HfCl4 adsorbed on chlorinated α-Al2O3(0001), with 5.1 terminal Cl and 5.1 bridging OH per nm², coverage 0.73 per nm², intact
functional: r²SCAN+rVV10
deformation energy of the surface: 1.24 eV
deformation energy of the adsorbate: 0.99 eV
interaction energy of the deformed adsorbate and surface: -2.58 eV
nonlocal dispersion term of the adsorption energy: -0.45 eV
zero-point energy change on adsorption: 0.02 eV
highest harmonic wavenumber of the adsorbate: 401 cm-1

Al4Ca (I4/mmm), Ca on Al's site paired with one Al vacancy
functional: DFT (r2SCAN)
remark: this method missed its lab check on diffusion in compounds
effective formation energy (stoichiometric crystal at 300 °C): 2.12 eV

amorphous In-Ga-Zn oxide (In:Ga:Zn = 1:3:2), In atom (neighbours O at 2.07, 2.12, 2.14, 2.19 and 2.33 Å; nearest metal Ga at 3.00 Å; 2.27 Å from the defect) at an O vacancy (charge +1; the missing O was bonded to 2 In and 2 Zn; nearest metals In at 1.9 Å, In at 2.3 Å, Zn at 2.3 Å, Zn at 2.4 Å and Zn at 3.4 Å)
functional: DFT (r2SCAN)
remark: not checked against measurements; a learned potential made the glass; this method's Ga and In couplings were 30 to 70% too small in two measured radicals; the isotropic part lacks core polarization; this form is never the stable one in HSE06
isotropic ¹¹⁵In hyperfine coupling: 263 MHz
principal ¹¹⁵In hyperfine value (smallest in size): 262 MHz
principal ¹¹⁵In hyperfine value (middle in size): 263 MHz
principal ¹¹⁵In hyperfine value (largest in size): 264 MHz

hydrogenated amorphous silicon nitride (SiN:H) with 20% H (modelled as Si44N62H26), reaction Si-H + HF → Si-F + H2 of one molecule with one Si-H bond, at one 1.49 Å bond picked as typical, with the attacked Si bonded to 1 H and 3 N, and the leaving H to 1 Si
functional: r²SCAN+rVV10
remark: barely checked against measurements; the glass is a bond-switching model; probably about 0.2 eV too low, to judge by coupled cluster on molecules
transition-state energy (relative to the free gas and the empty glass): 1.37 eV
activation barrier (from the molecule's lowest state beside the bond): 1.91 eV

the reaction Al(CH3CH(CH2)CH3)* → Al* + CH3CH(CH2)CH3* on Al-terminated Al3Ta(110)
functional: optB88-vdW//rev-vdW-DF2
remark: this method puts whole depositions too far uphill
reaction energy (each species adsorbed separately): -0.08 eV

substitutional As at the Ti site 4.0 Å below the Al-terminated Al3Ti(110) surface, As relaxes off the site
functional: rev-vdW-DF2
remark: this method missed its lab check on pure metals
substitution energy (As taken from gaseous AsH3 minus 3/2 H2, Ti returned to solid Ti): 0.87 eV

P42/nmc-phase HfO2 whose cation sites are 9.38% Cd and whose O sites are 4.69% vacant, the vacancies compensating the dopant, stress-free, one quasi-random Hf29Cd3O61 cell
functional: r²SCAN+rVV10
remark: the tetragonal cell is distorted, and is tetragonal only on average
mean Bader charge of Cd: 1.35 e
mean Bader charge of Hf: 2.73 e
mean Bader charge of O: -1.36 e

a-SiO2 with an OH site density of 4.1 sites/nm², reaction OH* + HCOOH → O2CH* + H2O, 1.45 nm² cell, gas at 10 Pa
functional: transition-state theory on r²SCAN+rVV10
remark: not checked against measurements; one patch of a glass that a learned potential made; other bonds change too; the slab has a lower form; with estimated vibrations
Arrhenius activation energy of desorption of the gaseous product (250 °C): 0.48 eV
log10 of the prefactor of desorption of the gaseous product in s⁻¹ (250 °C): 15.7
log10 of the rate constant of desorption of the gaseous product in s⁻¹ (250 °C): 11.1

SrHg2 (Imma, no. 74), r2SCAN structure, axes a < b < c
functional: r²SCAN + Boltzmann transport with a constant mean free path
remark: this method missed its lab check
apparent carrier density from the size of the mean Hall coefficient at 295 K: 2.37 ×10²² cm⁻³
Hall mobility at 295 K per nm of mean free path: 1.43 cm²/(V s)

gas-phase reaction Cu(P(CH3)3)Cp → Cu(P(CH3)3) + Cp
functional: a collision-limit estimate on PBE0-D3(BJ) with Lindemann falloff
remark: not checked against measurements
log10 of an upper bound on the rate constant in s⁻¹ (300 °C, in 100 Pa of N2): -10.9

monoclinic Ga2O3, vacant gallium site (Va_Ga), charge +1, spin 1, on the Ga site with 4 O at a mean 1.84 Å, about C1 symmetry, nucleus: O with 1 O at 1.31 Å and 1 Ga at 2.17 Å, 6.56 Å from the atom with the most spin
functional: hybrid DFT (HSE06)
remark: a lower, rearranged state exists; the state is in doubt
principal ¹⁷O hyperfine value (smallest in size): 23.0 MHz
principal ¹⁷O hyperfine value (middle in size): 25.2 MHz
principal ¹⁷O hyperfine value (largest in size): -126 MHz
core-polarization part of the isotropic ¹⁷O hyperfine coupling: 41.8 MHz

H transfer from adsorbed CH4 to the Ni/Si-terminated NiSi(010) surface (unit cell with b < a < c) to give CH3* and H*
functional: harmonic transition-state theory on r²SCAN+rVV10//rev-vdW-DF2
remark: the same calculation in rev-vdW-DF2 missed its lab check on barriers
log10 of the forward rate constant in s⁻¹ (200 °C): -2.0
log10 of the forward rate constant in s⁻¹ (300 °C): 0.1
log10 of the forward rate constant in s⁻¹ (400 °C): 1.6
log10 of the backward rate constant in s⁻¹ (300 °C, per site at unit coverages): -4.7
log10 of the reaction probability per collision from the gas (300 °C): -11.2